First-principles data

compound & space group & case & theory & remark & result \\
\hline
zinc-blende GaAs & F-43m & As on Ga's site next to Ga on As's site, charge +1, spin 1/2, about Cs symmetry, nucleus: Ga with 1 Ga at 2.39 Å and 3 As at 2.45 to 2.47 Å, 2.39 Å from the atom with the most spin & hybrid DFT (HSE06) & probably depends on the cell's size; sensitive to the k-mesh & net spin within the atom's Voronoi cell 0.000 electrons; site-projected net spin of s character (PAW sphere) -0.004 electrons; N$_{p}$↑ − N$_{p}$↓ in the atom's PAW sphere -0.005 electrons; d contribution to the site's PAW-sphere spin magnetisation 0.005 electrons \\
2-atom Ru cluster on α-cristobalite SiO$_{2}$(101) with 4.9 Cl per 100 Å² & - & lowest-energy isomer identified, without surface reaction & rev-vdW-DF2 & the same calculation in r2SCAN+rVV10 missed its lab check; may include a change of the surface itself; rests on an intact structure that is metastable against reacting with the surface; the flat form may be barely stable, or a saddle; its magnetic state differs between methods & per-atom dissociation energy of the supported cluster into isolated adatoms 1.10 eV; detachment energy of one atom to an isolated adatom 2.20 eV \\
BeO & P6$_{3}$mc & hexagonal wurtzite, shear plane (0001), shear direction [2-1-10], cell otherwise free to deform & DFT (r2SCAN) & - & length of the most stretched Be–O bond at 0% shear strain 1.645 Å; length of the most stretched Be–O bond at 1.4% shear strain 1.649 Å; length of the most stretched Be–O bond at 3.5% shear strain 1.656 Å; length of the most stretched Be–O bond at 7% shear strain 1.668 Å; length of the most stretched Be–O bond at 10.5% shear strain 1.680 Å; length of the most stretched Be–O bond at 14% shear strain 1.694 Å \\
Si$_{3}$Ge (P-4m2) doped with zinc to 7.5×10²⁰ cm⁻³ (6.25% of the germanium sites) & - & non-SOC calculation, ordered alloy host at its undoped r2SCAN lattice constants, periodic neutral impurity array & TASK on r2SCAN geometries & the same calculation in HSE06 missed its lab check & calculated band gap change of the undoped host at the same hole concentration in a jellium background 0.034 eV; m*$_{h}$,opt of the undoped host at matched carrier density with jellium compensation 0.346 m0; unscreened plasma energy of the undoped host at the same hole concentration with a jellium background 2.45 eV \\
bare TiN(100) & - & etch step *NH2 + *NH → *N + NH3(g) (NH3 forming from NH2 and a neighbouring NH; once the site has reacted with 3 HCl), 1.16 nm² cell & RPBE//r2SCAN+rVV10 & not checked against measurements; a higher saddle may lie on the way; its electronic state is in doubt; the initial surface may have a lower form; the reference surface relaxed to a lower form; the saddle covers only a later part of the step & activation barrier 0.45 eV \\
dissociation of adsorbed SiCl$_{3}$CH$_{2}$CHCH$_{2}$ into adsorbed CH$_{2}$CHCH$_{2}$ and SiCl$_{3}$ on Ni/Si-terminated NiSi(010) (lattice parameters b < a < c) & - & - & r2SCAN+rVV10//rev-vdW-DF2 & the same calculation in rev-vdW-DF2 missed its lab check; DFT didn't follow the whole path & energy barrier for the surface reaction from the adsorbed initial state 0.97 eV; transition-state energy referenced to the vapour-phase reactant -1.53 eV \\
stibnite Sb2S3 & Pnma & Pb on Sb's site, on the 4c site with 6 S neighbours at a mean 2.84 Å & r2SCAN+rVV10 & - & minimum Pb–S interatomic distance in charge state +1 2.82 Å; Δr(Pb) from the lattice site, q = +1 0.58 Å \\
F-43m ZnTe with [Br_Te] = 1.1×10²¹ cm⁻³ (6.25% of Te sites) & - & periodically arranged neutral dopants, cell fixed to the undoped r2SCAN+rVV10 one & DFT (r2SCAN) & the same calculation in HSE06 missed its lab check & relative shift in the optical (conductivity) effective mass caused by the spin–orbit interaction (undoped host, rigid-band model, matched electron concentration) 1 % \\
Cl loss from TaCl$_{5}$* to give TaCl$_{4}$* and Cl* on the Si-terminated (10-12) facet of TaSi$_{2}$ already carrying 11.8 Si adatoms per nm² & - & 1.53 nm² surface supercell & RPBE//rev-vdW-DF2 & a ligand has nearly left the adsorbed molecule; the top lies below the separated reactants or products & energy barrier for the surface reaction from the adsorbed initial state -0.03 eV \\
otherwise H-covered GaN(0001) & - & reaction SiH3* + H* → SiH4(g) (recombinative desorption) at two neighbouring top atoms (Ga-SiH3 and Ga-H), H on three top atoms in four, 1.05 nm² cell & RPBE//r2SCAN+rVV10 & not checked against measurements; the surface rearranged as it relaxed & reaction energy to the separated products 1.81 eV; ΔE$_{r}$ to the adsorbed product state, prior to desorption 1.91 eV; E$_{des}$ of the gaseous product -0.10 eV \\
reaction IrCp(CO)2* → IrCp(CO)* + CO* on Ir(100) & - & - & r2SCAN+rVV10//rev-vdW-DF2 & the same calculation in rev-vdW-DF2 missed its lab check; an adsorbate's ring lies on the surface, and has nearly left its metal; it probably has a faster way to split; no saddle, as the path falls straight to the products & energy barrier of the proposed pathway from the adsorbed reactant 0.06 eV \\
clean Cu(111) surface & - & F atom (bonded to 3 Cu of the surface; one of 3 alike) of reacted BrF3 (split into Br (on Cu) and 3 × F (on Cu)), areal coverage of 1.14 per square nanometer & PBEsol ΔSCF on r2SCAN+rVV10 geometries & not checked against measurements; other products may be lower & ΔE$_{B}$(F 1s) + Φ(adsorbate-free surface), relative to the average over 3 F bonded to Br in gaseous BrF$_{3}$ -4.55 eV \\
the reaction Al(N(CH3)2)(iPr-amd)* → Al(iPr-amd)* + N(CH3)2* on Al/Cu-terminated θ-CuAl2(101) & - & iPr-amd: N,N'-diisopropylacetamidinate & rev-vdW-DF2 & - & length of the breaking Al-N bond in the transition state 3.19 Å; transition-state imaginary-mode wavenumber with immobile slab atoms, sign dropped 155 cm-1; net Bader charge of the adsorbate at the transition state 0.15 e; zero-point energy correction to the forward activation energy -0.05 eV \\
In-Ga-Zn oxide (amorphous, 4:1:1 metal atomic ratio) & - & In atom (bonded to 5 O; to 6 O without the defect; 2.17 Å from the defect) at an O vacancy (charge 0; the missing O was bonded to 4 In; nearest metals In at 1.8 Å, In at 2.1 Å, In at 2.2 Å, In at 2.8 Å and In at 3.5 Å) & DFT (r2SCAN) & not checked against measurements; a learned potential made the glass; includes a lasting rearrangement of the glass; with the core hole its sign may differ & initial-state indium 1s core-electron binding energy minus its mean value in the film without defects 0.24 eV; initial-state ΔBE(In 1s) vs. the same atom without the defect 0.40 eV \\
monoclinic O$_{2}$Zr & - & O$_\text{i}$, net magnetization 0 μB (q = 0), 1 μB (q = -1) & hybrid DFT (HSE06) & one charge is never the lowest (negative U) & mass-weighted displacement ΔQ between charge states 0 and -1 5.66 amu^½ Å; maximum displacement of any atom between the q = 0 and q = -1 geometries 0.98 Å \\
anatase TiO2 & I41/amd & N on O's site, net spin 1 μB at charge +2 and 0 μB at charge +1, in a metastable form at charge +1 & DFT (r2SCAN) & one charge is never the lowest (negative U); it has rearranged away from the named sites; this method missed its lab check & double donor level (2+/+) above E$_{v}$ 2.05 eV; double donor level (2+/+) below E$_{c}$ 0.47 eV \\
alpha-Al$_{2}$O$_{3}$ & R-3c & Zr$_\text{Al}$, uncharged, spin magnetic moment 1 μ$_{B}$ & hybrid DFT (HSE06) & - & d(Zr–O) for the 4th nearest O atom 2.17 Å; spring constant along the line from zirconium to the 4th closest oxygen atom 7.6 eV/Å²; d(Zr–O) for the 5th nearest O atom 2.18 Å; spring constant along the line from zirconium to the 5th closest oxygen atom 4.5 eV/Å²; d(Zr–O) for the 6th nearest O atom 2.19 Å; spring constant along the line from zirconium to the 6th closest oxygen atom 6.5 eV/Å² \\
periodic (101) heterostructure of rutile-structured TiO$_{2}$ and SiO$_{2}$ & - & period of 3 + 1 cation planes, zero-stress cell, P21/c symmetry, axes of the ideal rutile cell, single domain, constant strain, T = 0 K & DFT-PBEsol & the same calculation in r2SCAN+rVV10 missed its lab check; undoped rutile TiO2 comes out much too soft & ε$_{r}$ (E ⊥ layers, between ±1 MV/cm) 94.7; change in cross-plane polarization from 0 to 1 MV/cm 8.30 μC/cm²; stored energy density ∫E dP from 0 to 1 MV/cm normal to the layers 4.07 J/cm³ \\
Si(100)-(2×1), with one NH2 and one H on each dimer, and every NH2 on the same side of the row & - & band of the Si-N stretch of NH bonded to Mo and Si (mixed with the Mo-N stretch of NH bonded to Mo and Si; the higher in wavenumber of 2 such; one mode per cell) at the reacting site after the step N-H* + MoO2Cl2 → N-MoO2Cl* + HCl, 1.2 nm² cell & DFT-PBEsol & not checked against measurements; the product may have lower forms; rough, from few k-points & in-plane IR intensity per cell (x + y) 320 km/mol \\
conversion of Ta(CH$_{3}$)$_{3}$(NH$_{2}$)Cl$_{2}$* + H* to Ta(CH$_{3}$)$_{2}$(NH$_{2}$)Cl$_{2}$* + CH$_{4}$* on the N termination of ε-TaN(10-11) & - & - & r2SCAN+rVV10//rev-vdW-DF2 & this method puts whole depositions too far uphill; a bond is so stretched that an adsorbate may be little more than its pieces; a pose with a barely broken bond is lower & ΔE$_{r}$ (each adsorbed species calculated separately) -1.41 eV \\
gallium zinc oxide (amorphous, 1 Ga per 2 Zn) & - & Zn atom (bonded to 4 O; 3.26 Å from the defect) at an O vacancy (charge 0; the missing O was bonded to 4 Zn; nearest metals Zn at 1.7 Å, Zn at 1.8 Å, Zn at 2.0 Å, Zn at 3.1 Å and Zn at 3.3 Å) & DFT (r2SCAN) & such values missed their lab check; a learned potential made the glass & ⁶⁷Zn NMR quadrupolar coupling parameter C_Q -10.2 MHz; EFG asymmetry parameter η 0.56 \\
reaction of the OH⁻ anion with Ge(OGeH$_{3}$)(OH)$_{2}$–OGeH$_{3}$ (model compound for GeO$_{2}$) that cleaves the Ge–O linkage in water & - & plus 3 explicit H2O, etchant conc. 1 M, proceeding associatively & PBE0-D3(BJ)/SMD//B3LYP-D4 & this method missed its lab check & free energy of activation ΔG$_{act}$ (25 °C, max. rise from reactants or any prior minimum) 36.6 kJ/mol; decadic logarithm of the Eyring–Polanyi rate per bond in s⁻¹ at 25 °C with etchant at 1 mol dm⁻³ 6.4 \\
aqueous oxidation of the Si-H bond of Si-H on the dimer of a nine-atom cage cut from Si(100) and capped with H (a cluster model of silicon) by ClO⁻ & - & reactants plus 3 explicit H2O, etchant conc. 1 M, multistep oxidative route & LC-ωPBE-D3(BJ)/SMD//B3LYP-D4 & this method missed its lab check; only the oxidant's O transfer was searched, and its Cl transfer may be much faster & free energy of activation ΔG$_{act}$ (25 °C, max. rise from reactants or any prior minimum) 115.5 kJ/mol; decadic logarithm of the Eyring–Polanyi rate per bond in s⁻¹ at 25 °C with etchant at 1 mol dm⁻³ -7.5 \\
S$_{3}$SeZn$_{4}$ & P-43m & B$_\text{i}$, ordered alloy & G₀W₀@r2SCAN + r2SCAN relaxation energies & a lower state may be missing; an unsure finite-size correction; the host's gap may be too narrow; not converged with the cell's size; not checked against measurements & transition level (3+/+) above E$_{v}$ 1.17 eV \\